With PBE+D3(BJ), we obtain for W2S3Se (space group Pmm2) an energy relative to the Pmn21 order of 0.810 meV/atom.
Calculations on MgZn3S4 (space group Pmc21) with SevenNet-l3i5+D3(BJ) (machine-learned potential) yield an energy relative to the Pmn21 order of 0.535 meV/atom.
Calculations on Al3P2As (space group Imm2) with GFN1-xTB (tight binding) yield an energy relative to the Pmn21 order of -9.566 meV/atom.
Calculations on Zn3MoN4 (space group Pm) with DFT-PBEsol yield an energy relative to the Pmn21 order of 157.2 meV/atom.
Calculations on HfZrSi2 (space group P2_1/c) with DFT-PBE (remark: doubtful: it includes the strain energy of another functional's geometry) yield an energy relative to the Pmn21 order of 0.641 meV/atom.
Calculations on LiGaS2 (space group P-4m2) with revPBE (remark: doubtful: it includes the strain energy of another functional's geometry) yield an energy relative to the Pmn21 order of -68.03 meV/atom.
With PET-OMAD-S+D3(BJ) (machine-learned potential), we obtain for InGaP2 (space group Amm2) an energy relative to the Pmn21 order of 10.13 meV/atom.
Calculations on In2TeS (space group Cm) with DFT (r2SCAN) (remark: doubtful: it includes the strain energy of another functional's geometry) yield an energy relative to the Pmn21 order of -2.517 meV/atom.
Calculations on GaAlAs2 (space group Cm) (P3m1 order) with DFT-PBE yield an energy relative to the Pmn21 order of -0.181 meV/atom.
Calculations on MgZnO2 (space group P1) (Cm order with 58% unlike pairs) with DFT-PBE yield an energy relative to the Pmn21 order of -1.184 meV/atom.
Calculations on MgZn3O4 (space group Pm) with rigid-ion Morse (force field) yield an energy relative to the Pmn21 order of 0.053 meV/atom.